First-principles data

Calculations on glaserite-type K3Na(SeO4)2 in P-3m1 with r2SCAN + spin-orbit coupling yield a valence-band spin splitting of 0.00 meV, a VB spin-splitting coefficient α of 0.00 eV Å, a conduction-band spin splitting of 0.00 meV and a linear spin-splitting coefficient of the conduction band of 0.00 eV Å.
Calculations on RbUO3Cl in P21/m with r2SCAN + spin-orbit coupling yield a valence-band spin splitting of 0.00 meV, a VB spin-splitting coefficient α of 0.00 eV Å, a conduction-band spin splitting of 0.00 meV and a linear spin-splitting coefficient of the conduction band of 0.00 eV Å.
With r2SCAN + spin-orbit coupling, we obtain for monoclinic strontium carbonate in C2/m, monoclinic a valence-band spin splitting of 0.00 meV, a VB spin-splitting coefficient α of 0.00 eV Å, a conduction-band spin splitting of 0.00 meV and a linear spin-splitting coefficient of the conduction band of 0.00 eV Å.
Calculations on C14H8Cl2N4O2 in C2/m with r2SCAN + spin-orbit coupling yield a valence-band spin splitting of 0.00 meV, a VB spin-splitting coefficient α of 0.00 eV Å, a conduction-band spin splitting of 0.00 meV and a linear spin-splitting coefficient of the conduction band of 0.00 eV Å.
With r2SCAN + spin-orbit coupling, we obtain for B20 osmium monosilicide a valence-band spin splitting of 370 meV, a conduction-band spin splitting of 210 meV and a linear spin-splitting coefficient of the conduction band of 1.1 eV Å.
With r2SCAN + spin-orbit coupling, we obtain for orthorhombic Rb<sub>2</sub>BaCeS<sub>4</sub> in Imma, orthorhombic a valence-band spin splitting of 0.00 meV, a VB spin-splitting coefficient α of 0.00 eV Å, a conduction-band spin splitting of 0.00 meV and a linear spin-splitting coefficient of the conduction band of 0.00 eV Å.
Calculations on CsLaTeS in R3m with r2SCAN + spin-orbit coupling yield a valence-band spin splitting of 0.00 meV, a conduction-band spin splitting of 0.00 meV and a linear spin-splitting coefficient of the conduction band of 0.06 eV Å.
With r2SCAN + spin-orbit coupling, we obtain for rhombohedral C<sub>18</sub>H<sub>48</sub>GeSi<sub>4</sub> in R3, rhombohedral a valence-band spin splitting of 16 meV and a conduction-band spin splitting of 0.00 meV.